Formula  System  Theory  Remark  Result
wurtzite-type GaN with lanthanum substituted on 8.33% of the cation sites  (0001) film, +3% epitaxial strain, one Ga$_{44}$La$_4$N$_{48}$ SQS supercell, single-domain state  r²SCAN+rVV10  not checked against measurements  stiffness coefficient C11 261 GPa; stiffness coefficient C12 93 GPa; stiffness coefficient C13 90 GPa; stiffness coefficient C33 297 GPa; stiffness coefficient C44 86 GPa
Hf$_{0.5}$Zr$_{0.5}$O$_2$ (polar orthorhombic Pca2₁) doped with Mg on 9.38% of the cation sublattice and charge-balanced by vacancies on 4.69% of O sites  no applied stress, random alloy modelled by one Zr$_{15}$Hf$_{14}$Mg$_3$O$_{61}$ SQS, single-domain, axis convention: 1 the longest axis, 3 parallel to P on the fluorite-referenced branch  r²SCAN+rVV10  not checked against measurements  stiffness coefficient C11 324 GPa; stiffness coefficient C22 374 GPa; stiffness coefficient C33 370 GPa; stiffness coefficient C23 123 GPa; stiffness coefficient C13 102 GPa; stiffness coefficient C12 132 GPa
HfO$_2$ (Pca2₁) doped with Ce at 12.5% of the cation sublattice  biaxially strained (0%) (001) film, one Hf$_{28}$Ce$_4$O$_{64}$ special quasi-random supercell, monodomain state, direction 1 the long axis and direction 3 the polar axis, with P measured from fluorite  GGA-PBEsol  not checked against measurements  stiffness coefficient C11 359 GPa; stiffness coefficient C22 382 GPa; stiffness coefficient C33 376 GPa; stiffness coefficient C23 137 GPa; stiffness coefficient C13 122 GPa; stiffness coefficient C12 148 GPa
HfO$_2$ (polar orthorhombic Pca2₁) doped with Eu on 12.5% of the cation sublattice and charge-balanced by vacancies on 3.12% of O sites  no applied stress, random alloy modelled by one Hf$_{28}$Eu$_4$O$_{62}$ SQS, single-domain, axis convention: 1 the longest axis, 3 parallel to P on the fluorite-referenced branch  r2SCAN meta-GGA  not checked against measurements  stiffness coefficient C11 325 GPa; stiffness coefficient C22 373 GPa; stiffness coefficient C33 378 GPa; stiffness coefficient C23 130 GPa; stiffness coefficient C13 108 GPa; stiffness coefficient C12 138 GPa
wurtzite Al$_{0.67}$Sc$_{0.33}$N co-doped with Mg (2.08% of cation sites) and Hf (2.08% of cation sites)  σ = 0, monodomain, single SQS configuration, Al$_{30}$Sc$_{16}$HfMgN$_{48}$  r²SCAN+rVV10  not checked against measurements  stiffness coefficient C11 306 GPa; stiffness coefficient C12 151 GPa; stiffness coefficient C13 134 GPa; stiffness coefficient C33 199 GPa; stiffness coefficient C44 103 GPa
Hf$_{0.5}$Zr$_{0.5}$O$_2$ (polar orthorhombic Pca2₁) doped with Mn on 6.25% of the cation sublattice and charge-balanced by vacancies on 3.12% of O sites  no applied stress, random alloy modelled by one Hf$_{15}$Zr$_{15}$Mn$_2$O$_{62}$ SQS, single-domain, axis convention: 1 the longest axis, 3 parallel to P on the fluorite-referenced branch  GGA-PBEsol  not checked against measurements  stiffness coefficient C11 340 GPa; stiffness coefficient C22 353 GPa; stiffness coefficient C33 360 GPa; stiffness coefficient C23 124 GPa; stiffness coefficient C13 110 GPa; stiffness coefficient C12 135 GPa
polar Pca2₁ ZrO$_2$ with cation-site fractions of 3.12% Ca and 3.12% Mo  no applied stress, random alloy modelled by one Zr$_{30}$CaMoO$_{64}$ SQS, single-domain, axis convention: 1 the longest axis, 3 parallel to P on the fluorite-referenced branch  r²SCAN+rVV10  not checked against measurements  stiffness coefficient C11 333 GPa; stiffness coefficient C22 367 GPa; stiffness coefficient C33 356 GPa; stiffness coefficient C23 118 GPa; stiffness coefficient C13 95 GPa; stiffness coefficient C12 126 GPa
HfO$_2$ (Pca2₁) doped with Si at 6.25% of the cation sublattice  biaxially strained (-1%) (001) film, one Hf$_{30}$Si$_2$O$_{64}$ special quasi-random supercell, monodomain state, direction 1 the long axis and direction 3 the polar axis, with P measured from fluorite  r²SCAN+rVV10  not checked against measurements  stiffness coefficient C11 355 GPa; stiffness coefficient C22 397 GPa; stiffness coefficient C33 413 GPa; stiffness coefficient C23 142 GPa; stiffness coefficient C13 102 GPa; stiffness coefficient C12 146 GPa
wurtzite AlN co-doped with Zn (16.7% of cation sites) and Hf (16.7% of cation sites)  (0001) film, +3% epitaxial strain, one Al$_{32}$Zn$_8$Hf$_8$N$_{48}$ SQS supercell, single-domain state  r2SCAN meta-GGA  not checked against measurements  stiffness coefficient C11 285 GPa; stiffness coefficient C12 113 GPa; stiffness coefficient C13 115 GPa; stiffness coefficient C33 199 GPa; stiffness coefficient C44 110 GPa
HfO$_2$ (polar orthorhombic, Pca2_1) co-doped with Y on 6.25% and Si on 3.12% of cation sites, with charge-compensating vacancies on 1.56% of the O sublattice  no applied stress, random alloy modelled by one Hf$_{29}$Y$_2$SiO$_{63}$ SQS, single-domain, axis convention: 1 the longest axis, 3 parallel to P on the fluorite-referenced branch  DFT-LDA  not checked against measurements  stiffness coefficient C11 369 GPa; stiffness coefficient C22 387 GPa; stiffness coefficient C33 388 GPa; stiffness coefficient C23 133 GPa; stiffness coefficient C13 127 GPa; stiffness coefficient C12 150 GPa
wurtzite-type Al$_{0.75}$Sc$_{0.25}$N with indium substituted on 8.33% of the cation sites  σ = 0, monodomain, single SQS configuration, Al$_{32}$Sc$_{12}$In$_4$N$_{48}$  r2SCAN meta-GGA  not checked against measurements  stiffness coefficient C11 313 GPa; stiffness coefficient C12 141 GPa; stiffness coefficient C13 123 GPa; stiffness coefficient C33 252 GPa; stiffness coefficient C44 97 GPa
wurtzite AlN with Ca on 8.33% of the cation sites and Zr on 8.33% of the cation sites  (0001) film at +3% biaxial strain, one quasi-random Al40Ca4Zr4N48 cell, single domain  DFT-LDA  not checked against measurements  stiffness coefficient C11 288 GPa; stiffness coefficient C12 115 GPa; stiffness coefficient C13 117 GPa; stiffness coefficient C33 199 GPa; stiffness coefficient C44 110 GPa
polar orthorhombic (Pca21) Hf0.5Zr0.5O2 with Si on 6.25% of the cation sites  (111) film at -2% biaxial strain, one quasi-random Hf15Zr15Si2O64 cell, single domain, axis 1 the long one and 3 along the polarization as counted from fluorite  r2SCAN meta-GGA  not checked against measurements  stiffness coefficient C11 301 GPa; stiffness coefficient C22 396 GPa; stiffness coefficient C33 388 GPa; stiffness coefficient C23 146 GPa; stiffness coefficient C13 95 GPa; stiffness coefficient C12 135 GPa
polar orthorhombic (Pca21) Hf0.5Zr0.5O2 with Pb on 6.25% of the cation sites and compensating vacancies on 3.12% of the O sites  stress-free, one quasi-random Hf15Zr15Pb2O62 cell, single domain, axis 1 the long one and 3 along the polarization as counted from fluorite  DFT-LDA  not checked against measurements  stiffness coefficient C11 369 GPa; stiffness coefficient C22 342 GPa; stiffness coefficient C33 337 GPa; stiffness coefficient C23 114 GPa; stiffness coefficient C13 112 GPa; stiffness coefficient C12 140 GPa
wurtzite AlN co-doped with Zn (12.5% of cation sites) and Ge (12.5% of cation sites)  σ = 0, monodomain, single SQS configuration, Al$_{36}$Zn$_6$Ge$_6$N$_{48}$  DFT-LDA  not checked against measurements  stiffness coefficient C11 371 GPa; stiffness coefficient C12 139 GPa; stiffness coefficient C13 108 GPa; stiffness coefficient C33 371 GPa; stiffness coefficient C44 102 GPa
wurtzite-type AlN with La substituting 16.7% of the cations in c-axis-oriented columns  σ = 0, Al$_{40}$La$_8$N$_{48}$ supercell, monodomain  r²SCAN+rVV10  not checked against measurements  stiffness coefficient C11 291 GPa; stiffness coefficient C12 134 GPa; stiffness coefficient C13 95 GPa; stiffness coefficient C33 365 GPa; stiffness coefficient C44 83 GPa